Calculated properties

Calculations on Cd2Pb2SSe3 in Cm (at 3 GPa) with PBEsol (remark: doubtful: the gap is so narrow that the bands may be inverted) yield a hole mass (harmonic mean over directions) of 0.404 m_e.
Calculations on C3H9In in P42/n (at 1.5 GPa) with vdW-DF-cx (remark: doubtful) yield a hole mass (harmonic mean over directions) of 1.536 m_e.
With r2SCAN+D3(BJ), we obtain for C5H10N2Se2 in C2/c (at the lattice parameters of C5H10N2S2) a hole mass (harmonic mean over directions) of 2.855 m_e.
Calculations on RhThAs in F-43m with r2SCAN+SOC yield a hole mass (harmonic mean over directions) of 0.555 m_e.
Calculations on BaTeCl in C2/m with LDA yield a hole mass (harmonic mean over directions) of 0.812 m_e.
Calculations on C2H4As4 in Cc with rVV10 (remark: doubtful) yield a hole mass (harmonic mean over directions) of 1.331 m_e.
Calculations on Ga2S2Te in I41md (ε_[100] = +0.5%, uniaxial) with LAK yield a hole mass (harmonic mean over directions) of 1.716 m_e.
With r²SCAN, we obtain for Cd4Hg2S3Se3 in P3m1 a hole mass (harmonic mean over directions) of 0.164 m_e.
Calculations on KYbBr3 in Pm-3m (-0.75% biaxial strain in the (111) plane) with GAM (remark: doubtful) yield a hole mass (harmonic mean over directions) of 1.466 m_e.
Calculations on Tl2VSCl5 in I4mm with PBEsol yield a hole mass (harmonic mean over directions) of 0.606 m_e.
Calculations on T-yttrium niobate (+2% (001) biaxial strain, out-of-plane dimension fixed) with r²SCAN (remark: doubtful) yield a hole mass (harmonic mean over directions) of 2.233 m_e.
With r2SCAN+D3(BJ), we obtain for CuSrSF in P4/nmm (remark: doubtful) a hole mass (harmonic mean over directions) of 1.012 m_e.
Calculations on SiCl3At in Pmn21 with r2SCAN+D3(BJ) (remark: doubtful) yield a hole mass (harmonic mean over directions) of 2.637 m_e.
With revTPSS, we obtain for Li2UO4 in I4/mmm a hole mass (harmonic mean over directions) of 3.680 m_e.
With rSCAN, we obtain for KFr3Br4 in Cmmm (remark: doubtful) a hole mass (harmonic mean over directions) of 1.471 m_e.
Calculations on C2H6Mg in P21/c with HSE06+D3(BJ) (remark: doubtful) yield a hole mass (harmonic mean over directions) of 2.014 m_e.
Calculations on CaZn2O3 in Immm with mBJ yield a hole mass (harmonic mean over directions) of 1.377 m_e.
Measurements on unstrained ZnTe (zincblende, F-43m) find a hole mass of 0.68 m_e (300 K). With PBEsol, we obtain for wurtzite zinc telluride in P63mc (+3% (11-20) biaxial strain, out-of-plane dimension fixed) a hole mass (harmonic mean over directions) of 0.197 m_e, an energy relative to the unstrained cell of 16.16 meV/atom and a mean in-plane stress, positive in tension of 3.173 GPa.
Calculations on C2I4O2Pt2 in C2/c (ε_biax = +0.8% in the (010) plane) with HSE06+D3(BJ) (remark: doubtful) yield a hole mass (harmonic mean over directions) of 1.736 m_e.
Calculations on CuPS3 in P42/mnm (at 3 GPa) with PBEsol yield a hole mass (harmonic mean over directions) of 1.228 m_e.
With PBEsol, we obtain for Al4ZnP4S in R3m a hole mass (harmonic mean over directions) of 0.435 m_e.
With LDA, we obtain for HgBe3S4 in P-43m a hole mass (harmonic mean over directions) of 0.555 m_e, a shear modulus (Hill average) of 41.23 GPa, a Young's modulus (Hill average) of 107.5 GPa, an elastic constant C11 of 132.5 GPa and an elastic constant C12 of 70.78 GPa.
With PBEsol, we obtain for Mg4K2Cs2Sb3As in I4mm a hole mass (harmonic mean over directions) of 0.498 m_e, a shear modulus (Hill average) of 12.36 GPa, a Young's modulus (Hill average) of 30.80 GPa, an elastic constant C11 of 51.40 GPa and an elastic constant C12 of 7.85 GPa.
With MS-PBEl, we obtain for ScCa2SbO6 in Fm-3m a hole mass (harmonic mean over directions) of 1.208 m_e.
With TASK, we obtain for Sn3Si3N8 in C2 (remark: doubtful) a hole mass (harmonic mean over directions) of 1.565 m_e.
Calculations on C5H11NO2 in P21/c (at 2 GPa) with rVV10 (remark: doubtful) yield a hole mass (harmonic mean over directions) of 3.523 m_e.
With r2SCAN+rVV10, we obtain for La2PbI2 in R-3m (+1% biaxial strain in the (001) plane, other dimensions held) a hole mass (harmonic mean over directions) of 0.639 m_e, an energy relative to the unstrained cell of 1.567 meV/atom and a mean in-plane stress, positive in tension of 0.653 GPa.
With r²SCAN, we obtain for NbTlBa2O6 in C2/m (remark: doubtful) a hole mass (harmonic mean over directions) of 0.727 m_e.
With HSE06, we obtain for potassium tetratitanate in C2/m (ε_[010] = -1.2%, uniaxial) (remark: doubtful) a hole mass (harmonic mean over directions) of 5.145 m_e.
Calculations on Ag2CaS2 in I41/amd with r²SCAN (remark: doubtful) yield a hole mass (harmonic mean over directions) of 0.425 m_e.
Calculations on CaSrSCl2 in P2/m with rev-vdW-DF2 yield a hole mass (harmonic mean over directions) of 1.035 m_e.
Calculations on Ga2In2Te3Se3 in Cm with r²SCAN yield a hole mass (harmonic mean over directions) of 0.452 m_e.